Calculated properties

Formula	Space group	Method	Remark	Magnetic moment per atom [μ_B/atom]	expt.
Fe₂W₂MoO₁₂	C2/c	r²SCAN+U	-	0.00	-
LiB₆C	Cmce	r2SCAN meta-GGA	-	0.00	-
Ca₂PtZn₂As₃	P6₃/mmc	r2SCAN meta-GGA	-	0.00	-
TiTa2N4	R-3m	r2SCAN meta-GGA	-	0.00	-
ScRu₂Al₂	I4/mmm	r2SCAN meta-GGA	-	0.00	-
Ta2AlC	R-3m	r2SCAN meta-GGA	-	0.00	-
Ti3NbGaGe7	Imm2	r2SCAN meta-GGA	-	0.00	-
Ba₇Bi₂O₁₂	R32	r²SCAN+rVV10	-	0.00	-
Ti₅Mo₂Zn₂C₆	R3m	r2SCAN meta-GGA	-	0.00	-
K₄Ti₉Sb₆Te₆	R3̄m	r²SCAN+rVV10	the magnetic order is undecided	0.04	-
GdHf₃Ti₈O₂₃Cl	P1	r2SCAN meta-GGA	the magnetic order is undecided	0.19	-
GeSi₆C₇	R3	r2SCAN meta-GGA	-	0.00	-
SrIr₂BeB	Fdd2	r2SCAN meta-GGA	-	0.00	-
BiMg16Zr7O32	P2/m	r2SCAN meta-GGA	-	0.00	-
ZnNiMnO4	P4122	r²SCAN+U	-	0.14	ZnNiMnO4 (spinel, Fd-3m): saturation moment per atom 0.124 μB (4.2 K)
BaSc₄Ru₄	Pmmn	r2SCAN meta-GGA	-	0.00	-
YHf₂N₃	P6₃mc	DFT (PBEsol)	-	0.00	-
Cs₂Cd₂AsBr₃	P4̄m2	r²SCAN+rVV10	-	0.00	-
LaBiGeO₆	P312	r2SCAN meta-GGA	-	0.00	-
KIn₃C₂	Immm	r2SCAN meta-GGA	-	0.00	-
Li₂H₄SeO₆	C2/m	r²SCAN+D4	-	0.00	-
Y₄GaTe₃	P6₃/mmc	r2SCAN meta-GGA	-	0.00	-
CsNbBAsO6	Pna21	r2SCAN meta-GGA	-	0.00	-
ScTa3N6	C2/m	r2SCAN meta-GGA	-	0.00	-
SrYMgTaO₆	Pc	r2SCAN meta-GGA	-	0.00	-
pyrochlore manganese pyroantimonate	-	r²SCAN+U	-	0.00	-
BiNb₂O₆	C2/c	r2SCAN meta-GGA	the magnetic order is undecided	0.11	-
Ca₂NiSi₃	Fddd	r2SCAN meta-GGA	-	0.00	-
Zn4PS2Br	I-42m	HSE06 hybrid DFT	-	0.00	-
Hf₃Si₃As₂Te	Pnma	r2SCAN meta-GGA	-	0.00	-
LiCrHfS4	Imma	r2SCAN meta-GGA	-	0.00	-
LaBN₂	R3̄c	HSE06 hybrid DFT	-	0.00	-